DFT results

compound, case, method, remark, result
CHOH(a) → COH(a) + H(a) on the Ir(100) facet, -, r2SCAN+rVV10//rev-vdW-DF2, the same calculation in rev-vdW-DF2 missed its lab check, "forward barrier E_a,fwd, referenced to the adsorbed reactant 0.50 eV"
the reaction Co(CH3CH(CH2)NC(CH3)NCH(CH3)CH3)* → Co* + CH3CH(CH2)NC(CH3)NCH(CH3)CH3* on Co/Si-terminated CoSi(100) precovered with 15.4 Si per nm², 1.56 nm² cell, optB88-vdW//rev-vdW-DF2, "the same calculation in rev-vdW-DF2 missed its lab check on clean surfaces' barriers; the surface itself rearranges; the layer rearranges into a higher form than its reference, and a lower one may exist; the layer is metastable", "forward barrier E_a,fwd, referenced to the adsorbed reactant 1.16 eV"
step COH* → OH* + C* on θ-CuAl2(101) terminated by both Al and Cu, -, RPBE//rev-vdW-DF2, -, "forward barrier E_a,fwd, referenced to the adsorbed reactant 0.14 eV"
the reaction MoO2I2* → MoOI2* + O* on Mo(110) precovered with 10.7 H per nm², 1.12 nm² cell, RPBE//rev-vdW-DF2, it may split as it lands, "forward barrier E_a,fwd, referenced to the adsorbed reactant 0.33 eV"
the reaction Hf(NH3)Cl3* → Hf(HCl)(NH2)Cl2* on Hf/N-terminated HfN(100), -, r2SCAN+rVV10//rev-vdW-DF2, the same calculation in rev-vdW-DF2 missed its lab check, "forward barrier E_a,fwd, referenced to the adsorbed reactant 1.71 eV"
elementary step (CH3)3CNH2* → CH3C(CH2)(CH3)NH2* + H* on the Rh(111) surface precovered by 2.5 Me-amd nm⁻², "1.57 nm² cell, Me-amd: N,N'-dimethylacetamidinate", rev-vdW-DF2, this method missed its lab check on clean surfaces' barriers, "forward barrier E_a,fwd, referenced to the adsorbed reactant 0.71 eV"
the reaction CH3CH(CH3)OH* → CH3CH(CH3)O* + H* on Ru(0001) precovered with 2.9 PF3 per nm², 1.02 nm² cell, rev-vdW-DF2, this method missed its lab check on clean surfaces' barriers, "forward barrier E_a,fwd, referenced to the adsorbed reactant 0.79 eV; change in transition-state energy from the clean surface, with both energies relative to the gas -0.09 eV"
reaction CoCp(CO)2* → CoCp(CO)* + CO* on Si-terminated CoSi2(111) precovered with 2.0 (Cp) per nm², surface cell area 1.49 nm², rev-vdW-DF2, "this method missed its lab check on clean surfaces' barriers; the layer rearranges into a higher form than its reference, and a lower one may exist; the search may have missed a lower arrangement of the layer", "forward barrier E_a,fwd, referenced to the adsorbed reactant 0.72 eV; transition-state energy referenced to the vapour-phase reactant -0.49 eV; change in transition-state energy from the clean surface, with both energies relative to the gas -0.01 eV"
reaction Ni(CO)4* → Ni(CO)3* + CO* on Ni/Si-terminated NiSi(111) precovered with 2.6 N(CH3)2 per nm², surface cell area 1.16 nm², r2SCAN+rVV10//rev-vdW-DF2, "the same calculation in rev-vdW-DF2 missed its lab check on clean surfaces' barriers; the layer rearranges into a higher form than its reference, and a lower one may exist", "forward barrier E_a,fwd, referenced to the adsorbed reactant 0.11 eV"
SiH3CH3* → SiH2CH3* + H* on the Si-terminated tetragonal MoSi2(112) surface with 4.0 PF3/nm² preadsorbed, surface cell area 1.24 nm², r2SCAN+rVV10//rev-vdW-DF2, "the same calculation in rev-vdW-DF2 missed its lab check on clean surfaces' barriers; the surface itself rearranges; the layer rearranges into a lower form than its reference; the layer has a lower arrangement that the search missed; counts from the reactant's rearranged layer; the top may be too high, as its layer is in a higher form than the reactant's; the search may have missed a lower arrangement of the layer; only an estimate, as no saddle converged", "forward barrier E_a,fwd, referenced to the adsorbed reactant 0.88 eV"
AlH3Br* → AlH3* + Br* over the clean Al-terminated D023-ZrAl3(110) surface, -, rev-vdW-DF2, this method missed its lab check, "forward barrier E_a,fwd, referenced to the adsorbed reactant 0.10 eV"
*Mo(NH2)Cl5 → *MoCl5 + *NH2 on β-Mo2N(001) (Mo/N-terminated), -, rev-vdW-DF2, "this method missed its lab check; the path may rise further; only an estimate, as no saddle converged; further bonds break past the saddle", "forward barrier E_a,fwd, referenced to the adsorbed reactant 0.45 eV"
surface reaction ScCl3(ads) → ScCl2(ads) + Cl(ads) on Al/Sc-terminated Al3Sc(111) initially covered with CH3CH(CH2)CH3 at 3.4 per nm², surface cell area 1.16 nm², r2SCAN+rVV10//rev-vdW-DF2, "the same calculation in rev-vdW-DF2 missed its lab check on clean surfaces' barriers; the layer rearranges into a higher form than its reference, and a lower one may exist; the saddle has no imaginary mode on a rigid slab", "forward barrier E_a,fwd, referenced to the adsorbed reactant 0.60 eV"
the reaction Ni(iPr-amd)* → Ni(CH3CH(CH3)NC(CH3)NC(CH3)CH3)* + H* on Al-terminated NiAl(100), "iPr-amd: N,N'-diisopropylacetamidinate", r2SCAN+rVV10//rev-vdW-DF2, "the same calculation in rev-vdW-DF2 missed its lab check; the barrier may be too low, as DFT didn't follow the whole path", "forward barrier E_a,fwd, referenced to the adsorbed reactant 0.60 eV"
RuCl(CO)3* → RuCl(CO)2* + CO* on Al/Ru-terminated RuAl(110), -, RPBE//rev-vdW-DF2, the top lies below the separated reactants or products, "forward barrier E_a,fwd, referenced to the adsorbed reactant -0.05 eV"
reaction NiCp(NO)* → Ni(Cp)* + NO* on Si-terminated NiSi2(111) precovered with 2.6 N(CH3)2 per nm², surface cell area 1.15 nm², rev-vdW-DF2, this method missed its lab check on clean surfaces' barriers, "forward barrier E_a,fwd, referenced to the adsorbed reactant 0.41 eV; transition-state energy referenced to the vapour-phase reactant -0.82 eV"
"adsorbed COOH → adsorbed CO2 + adsorbed H on η2-CuAl(001) with Al/Cu termination, lattice axes labelled so that b < c < a", -, RPBE//rev-vdW-DF2, -, "forward barrier E_a,fwd, referenced to the adsorbed reactant 1.20 eV"
splitting of chemisorbed CH3N(CH3)CH2CH2 into adsorbed CH3N(CH3)CHCH2 and a hydrogen adatom on Al-terminated Ni2Al3(10-11), -, optB88-vdW//rev-vdW-DF2, "the same calculation in rev-vdW-DF2 missed its lab check; the barrier may be too low, as DFT didn't follow the whole path", "forward barrier E_a,fwd, referenced to the adsorbed reactant 1.31 eV"
the reaction CH3CN* → CH2CN* + H* on Al/Co-terminated CoAl(110) precovered with 14.3 Al per nm², 0.91 nm² cell, r2SCAN+rVV10//rev-vdW-DF2, the same calculation in rev-vdW-DF2 missed its lab check on clean surfaces' barriers; the slab's lower magnetic state isn't used, "forward barrier E_a,fwd, referenced to the adsorbed reactant 1.11 eV; reverse reaction barrier with respect to separately adsorbed products 1.42 eV; transition-state energy referenced to the vapour-phase reactant -0.39 eV; change in transition-state energy from the clean surface, with both energies relative to the gas 0.62 eV"
"surface reaction IrF6* → IrF5* + F* over IrSi(011), Si-terminated, axes b < a < c, with a preadsorbed Ir density of 19.1 per nm²", surface cell area 1.57 nm², rev-vdW-DF2, this method missed its lab check on clean surfaces' barriers; the surface itself rearranges, "forward barrier E_a,fwd, referenced to the adsorbed reactant 0.09 eV; transition-state energy referenced to the vapour-phase reactant -2.33 eV"
CCHCH2CHCCHCO(a) → CCHCH2CHCCHC(a) + O(a) on the Pt(111) facet, -, RPBE//rev-vdW-DF2, -, "forward barrier E_a,fwd, referenced to the adsorbed reactant 3.00 eV"
the reaction Me-amd* → CH3NC(CH3)NCH2* + H* on Co(0001), "Me-amd: N,N'-dimethylacetamidinate", RPBE//rev-vdW-DF2, -, "forward barrier E_a,fwd, referenced to the adsorbed reactant 0.76 eV"